{"compound": "C on O's site with added H near the interface of amorphous SiO2 on amorphous InGaZnO4", "system": "2.2 Å into the amorphous InGaZnO4 from interface 2", "method": "DFT-HSE06", "remark": "one site in one model; this method missed its lab check", "isotropic In-115 hyperfine coupling constant of the atom with the largest spin density, charge state +2 [MHz]": 3935.6}
{"compound": "ZrF4(100) in the β phase", "system": "reaction Zr* + F* + CH3COOH(g) → Zr(CH3COO)* + HF(g) at a top Zr atom (originally bonded to 6 F), cell area 1.54 nm²", "method": "HSE06-D3(BJ)//r²SCAN+rVV10", "remark": "not checked against measurements", "ΔE_uptake of the ligand [eV]": -0.69}